DFT results

a collision-limit estimate on PBE0-D3(BJ) run on the gas-phase reaction SiF3(NEt2) → SiF3 + NEt2 (remark: not checked against measurements) finished: upper bound on log10(k∞/s⁻¹) at 200 °C = -26.6, upper bound on log10(k∞/s⁻¹) at 300 °C = -18.6, upper bound on log10(k∞/s⁻¹) at 400 °C = -13.0
a collision-limit estimate on PBE0-D3(BJ) run on gas-phase reaction TiCl4(thf) → TiCl4 + THF, thf: tetrahydrofuran (remark: not checked against measurements) finished: upper bound on log10(k∞/s⁻¹) at 200 °C = 12.6